Computed values

In2O3 in the amorphous phase, O atom (bonded to 3 In; to 4 In without the defect; 3.66 Å from the defect) at interstitial H (charge +1; as a hydroxyl; nearest metals In at 2.5 Å, In at 2.6 Å, In at 2.7 Å, In at 2.7 Å and In at 2.7 Å)
functional: r2SCAN
remark: such values missed their lab check; a learned potential made the glass
¹⁷O quadrupole coupling constant (C_Q): 5.39 MHz
EFG asymmetry parameter η: 0.66

InGaZnO4 in the amorphous phase, O atom (bonded to 1 In and 3 Zn; 3.79 Å from the defect) at an O vacancy holding one H (charge +1; as H on metal; the missing O was bonded to 1 In and 3 Zn; nearest metals Zn at 1.8 Å, Zn at 2.0 Å, In at 2.2 Å, Zn at 2.6 Å and Ga at 3.3 Å)
functional: LAK on r2SCAN geometries
remark: such values missed their lab check; a learned potential made the glass; the sign means little, as η is near 1
¹⁷O quadrupole coupling constant (C_Q): -2.26 MHz

amorphous In-Ga oxide (In:Ga = 3:1), O atom (bonded to 4 In; 2.96 Å from the defect) at interstitial H (charge +1; as a hydroxyl; nearest metals In at 2.4 Å, Ga at 2.7 Å, In at 2.7 Å, In at 2.8 Å and In at 2.9 Å)
functional: HSE06 on r2SCAN geometries
remark: such values missed their lab check; a learned potential made the glass
¹⁷O quadrupole coupling constant (C_Q): -2.03 MHz

amorphous InZnO_x (In/Zn = 1/2), O atom (bonded to 1 In and 3 Zn at 1.94 to 2.12 Å) (the highest in coupling of 3 such), pristine structure from quench run 1
functional: HSE06 on r2SCAN geometries
remark: such values missed their lab check; a learned potential made the glass
¹⁷O quadrupole coupling constant (C_Q): 1.79 MHz

amorphous In-Zn oxide (In:Zn = 1:3), O atom (bonded to 1 In and 3 Zn; 3.05 Å from the defect) (the lower in coupling of 2 such) at an O vacancy (charge 0; the missing O was bonded to 1 In and 3 Zn; nearest metals Zn at 1.4 Å, Zn at 1.8 Å, In at 2.0 Å, Zn at 2.5 Å and Zn at 3.1 Å)
functional: r2SCAN
remark: such values missed their lab check; a learned potential made the glass; the structure isn't a minimum in HSE06
¹⁷O quadrupole coupling constant (C_Q): -1.88 MHz
EFG asymmetry parameter η: 0.72

a-InGaZnO (In:Ga:Zn = 1:3:6), O atom (bonded to 1 In, 1 Ga and 1 Zn; 2.25 Å from the defect) at an O vacancy holding two H (charge +2; as one H on metal and a hydroxyl; the missing O was bonded to 1 Ga and 3 Zn; nearest metals Ga at 1.8 Å, Zn at 2.1 Å, Zn at 2.3 Å, Zn at 2.8 Å and Zn at 3.3 Å)
functional: HSE06 on r2SCAN geometries
remark: such values missed their lab check; a learned potential made the glass; the structure isn't a minimum in HSE06
¹⁷O quadrupole coupling constant (C_Q): 4.19 MHz

a-InGaZnO (In:Ga:Zn = 4:1:1), O atom (bonded to 3 In and 1 Ga; 3.48 Å from the defect) at interstitial H (charge +1; as a hydroxyl; nearest metals Zn at 2.5 Å, In at 2.6 Å, Ga at 2.6 Å, In at 2.7 Å and In at 3.0 Å)
functional: LAK on r2SCAN geometries
remark: such values missed their lab check; a learned potential made the glass
¹⁷O quadrupole coupling constant (C_Q): -1.54 MHz

amorphous InGaO_x (In/Ga = 2/1), O atom (neighbours Ga at 1.92 Å (which has 4 O), Ga at 1.93 Å (6 O), In at 2.23 Å (4 O), In at 2.62 Å (7 O); 2.34 Å from the defect) at an O vacancy (charge 0; the missing O was bonded to 2 In and 1 Ga; nearest metals In at 1.5 Å, In at 1.8 Å, Ga at 1.9 Å, Ga at 3.5 Å and In at 3.6 Å)
functional: r2SCAN
remark: such values missed their lab check; a learned potential made the glass
¹⁷O quadrupole coupling constant (C_Q): 3.81 MHz
EFG asymmetry parameter η: 0.47

amorphous In-Ga-Zn oxide (In:Ga:Zn = 10:1:1), O atom (bonded to 4 In at 2.16 to 2.29 Å), defect-free, quenched sample 1
functional: LAK on r2SCAN geometries
remark: such values missed their lab check; a learned potential made the glass
¹⁷O quadrupole coupling constant (C_Q): -1.55 MHz

a-InGaZnO (In:Ga:Zn = 3:1:2), O atom (bonded to 2 In and 2 Zn at 1.98 to 2.16 Å), pristine structure from quench run 6
functional: r2SCAN with semicore states
remark: such values missed their lab check; a learned potential made the glass
¹⁷O quadrupole coupling constant (C_Q): 2.75 MHz

a-InGaZnO (In:Ga:Zn = 3:1:1), O atom (bonded to 3 In and 1 Ga; 3.92 Å from the defect) at an O vacancy (charge 0; the missing O was bonded to 3 In and 1 Ga; nearest metals In at 2.1 Å, In at 2.1 Å, Ga at 2.2 Å, In at 2.4 Å and In at 2.6 Å)
functional: r2SCAN
remark: such values missed their lab check; a learned potential made the glass; it may ionize in a larger cell
¹⁷O quadrupole coupling constant (C_Q): 1.98 MHz
EFG asymmetry parameter η: 0.42

amorphous In-Ga-Zn oxide (In:Ga:Zn = 1:3:2), O atom (bonded to 2 Ga and 1 Zn; 3.39 Å from the defect) at interstitial H (charge -1; as H on metal; nearest metals Zn at 1.6 Å, In at 2.1 Å, Ga at 2.4 Å, Ga at 3.1 Å and Ga at 3.2 Å)
functional: r2SCAN
remark: such values missed their lab check; a learned potential made the glass; usually not the lowest form at this charge; includes a lasting rearrangement of the glass
¹⁷O quadrupole coupling constant (C_Q): 5.78 MHz
EFG asymmetry parameter η: 0.65

amorphous InZnO_x (In/Zn = 1/5), O atom (bonded to 1 In and 3 Zn at 1.95 to 2.19 Å), pristine structure from quench run 2
functional: HSE06 on r2SCAN geometries
remark: such values missed their lab check; a learned potential made the glass
¹⁷O quadrupole coupling constant (C_Q): -2.56 MHz

amorphous InGaO_x (In/Ga = 1/1), O atom (bonded to 4 In at 2.15 to 2.48 Å), pristine structure from quench run 3
functional: HSE06 on r2SCAN geometries
remark: such values missed their lab check; a learned potential made the glass
¹⁷O quadrupole coupling constant (C_Q): 3.00 MHz

a-InGaZnO (In:Ga:Zn = 5:1:6), O atom (bonded to 4 Zn; 3.46 Å from the defect) at an O vacancy (charge +2; the missing O was bonded to 2 In and 1 Zn; nearest metals Zn at 2.1 Å, In at 2.4 Å, In at 2.4 Å, Zn at 3.0 Å and In at 3.3 Å)
functional: LAK on r2SCAN geometries
remark: such values missed their lab check; a learned potential made the glass; includes a lasting rearrangement of the glass
¹⁷O quadrupole coupling constant (C_Q): 1.39 MHz

amorphous In-Ga-Zn oxide (In:Ga:Zn = 1:1:2), O atom (bonded to 1 Ga and 2 Zn; 3.94 Å from the defect) at an O vacancy holding one H (charge -1; as H on metal; the missing O was bonded to 1 In, 1 Ga and 2 Zn; nearest metals Zn at 2.1 Å, In at 2.3 Å, Zn at 2.3 Å, Ga at 2.5 Å and Ga at 3.4 Å)
functional: HSE06 on r2SCAN geometries
remark: such values missed their lab check; a learned potential made the glass; metals trap two of the electrons, and in HSE06 such forms are almost never as stable as charge +1; includes a lasting rearrangement of the glass
¹⁷O quadrupole coupling constant (C_Q): 5.59 MHz

a-InGaZnO (In:Ga:Zn = 1:1:4), O atom (neighbours Zn at 1.95 Å (which has 4 O), Zn at 1.97 Å (3 O), Zn at 2.00 Å (4 O), In at 2.30 Å (5 O); 1.88 Å from the defect) at an O vacancy (charge +2; the missing O was bonded to 1 In and 3 Zn; nearest metals In at 2.0 Å, Zn at 2.4 Å, Zn at 2.4 Å, Zn at 2.5 Å and Zn at 3.1 Å)
functional: LAK on r2SCAN geometries
remark: such values missed their lab check; a learned potential made the glass
¹⁷O quadrupole coupling constant (C_Q): -1.84 MHz
EFG asymmetry parameter η: 0.29

amorphous InZnO_x (In/Zn = 5/1), O atom (bonded to 2 In and 2 Zn; 3.28 Å from the defect) at an O vacancy holding two H (charge +2; as one H on metal and a hydroxyl; the missing O was bonded to 4 In and 1 Zn; nearest metals Zn at 2.0 Å, In at 2.3 Å, In at 2.6 Å, In at 2.7 Å and In at 2.8 Å)
functional: LAK on r2SCAN geometries
remark: such values missed their lab check; a learned potential made the glass; the sign means little, as η is near 1
¹⁷O quadrupole coupling constant (C_Q): 1.65 MHz

amorphous InGaO_x (In/Ga = 1/5), O atom (bonded to 2 In and 2 Ga; 3.96 Å from the defect) at an O vacancy holding two H (charge +2; as one H on metal and a hydroxyl; the missing O was bonded to 1 In and 3 Ga; nearest metals Ga at 1.9 Å, Ga at 2.2 Å, Ga at 2.3 Å, In at 2.5 Å and Ga at 3.6 Å)
functional: LAK on r2SCAN geometries
remark: such values missed their lab check; a learned potential made the glass; the sign means little, as η is near 1
¹⁷O quadrupole coupling constant (C_Q): 1.84 MHz

a-InGaZnO (In:Ga:Zn = 1:2:1), O atom (bonded to 4 In at 2.11 to 2.50 Å), pristine structure from quench run 4
functional: r2SCAN
remark: such values missed their lab check; a learned potential made the glass
¹⁷O quadrupole coupling constant (C_Q): 2.26 MHz
EFG asymmetry parameter η: 0.65

amorphous GaZnO_x (Ga/Zn = 2/1), O atom (bonded to 2 Ga and 1 Zn at 1.83 to 1.94 Å), pristine structure from quench run 2
functional: r2SCAN with semicore states
remark: such values missed their lab check; a learned potential made the glass
¹⁷O quadrupole coupling constant (C_Q): 2.96 MHz

amorphous In-Ga-Zn oxide (In:Ga:Zn = 4:2:3), O atom (bonded to 2 In and 1 Zn; to 3 In and 1 Zn without the defect; 3.25 Å from the defect) at interstitial H (charge -1; as H on metal; nearest metals In at 1.8 Å, Zn at 1.8 Å, Ga at 2.8 Å, In at 2.9 Å and Zn at 3.0 Å)
functional: HSE06 on r2SCAN geometries
remark: such values missed their lab check; a learned potential made the glass; usually not the lowest form at this charge
¹⁷O quadrupole coupling constant (C_Q): 2.43 MHz

amorphous In-Ga-Zn oxide (In:Ga:Zn = 2:1:1), O atom (bonded to 1 In, 1 Ga and 1 Zn; 2.74 Å from the defect) at interstitial H (charge +1; as a hydroxyl; nearest metals Zn at 2.5 Å, Ga at 2.5 Å, In at 2.6 Å, Ga at 2.7 Å and In at 2.8 Å)
functional: LAK on r2SCAN geometries
remark: such values missed their lab check; a learned potential made the glass; the sign means little, as η is near 1
¹⁷O quadrupole coupling constant (C_Q): 2.41 MHz

a-InGaZnO (In:Ga:Zn = 5:1:3), O atom (bonded to 3 In and 1 Zn; 2.78 Å from the defect) at an O vacancy holding one H (charge +1; as H on metal; the missing O was bonded to 3 In and 1 Zn; nearest metals In at 2.0 Å, In at 2.4 Å, In at 2.5 Å, Zn at 2.9 Å and In at 3.4 Å)
functional: LAK on r2SCAN geometries
remark: such values missed their lab check; a learned potential made the glass; the structure isn't a minimum in HSE06
¹⁷O quadrupole coupling constant (C_Q): 3.22 MHz

a-InGaZnO (In:Ga:Zn = 1:4:1), O atom (bonded to 3 Ga; 3.13 Å from the defect) at an O vacancy (charge +2; the missing O was bonded to 3 Ga; nearest metals Ga at 2.0 Å, Ga at 2.1 Å, Ga at 2.2 Å, Ga at 2.9 Å and Ga at 3.5 Å)
functional: r2SCAN
remark: such values missed their lab check; a learned potential made the glass; includes a lasting rearrangement of the glass
¹⁷O quadrupole coupling constant (C_Q): 3.51 MHz
EFG asymmetry parameter η: 0.23

amorphous In-Ga-Zn oxide (In:Ga:Zn = 2:1:2), O atom (bonded to 1 In, 1 Ga and 2 Zn; 2.76 Å from the defect) at interstitial H (charge -1; as H on metal; nearest metals Zn at 1.6 Å, Zn at 1.7 Å, Ga at 2.8 Å, Zn at 3.3 Å and Ga at 3.3 Å)
functional: r2SCAN
remark: such values missed their lab check; a learned potential made the glass; usually not the lowest form at this charge
¹⁷O quadrupole coupling constant (C_Q): 3.11 MHz
EFG asymmetry parameter η: 0.82

amorphous Ga-Zn oxide (Ga:Zn = 5:1), O atom (bonded to 3 Ga and 1 Zn; 2.49 Å from the defect) at an O vacancy holding one H (charge -1; as H on metal; the missing O was bonded to 3 Ga; nearest metals Ga at 1.6 Å, Ga at 1.8 Å, Ga at 2.1 Å, Ga at 3.4 Å and Ga at 3.4 Å)
functional: HSE06 on r2SCAN geometries
remark: such values missed their lab check; a learned potential made the glass; metals trap two of the electrons, and in HSE06 such forms are almost never as stable as charge +1
¹⁷O quadrupole coupling constant (C_Q): 3.42 MHz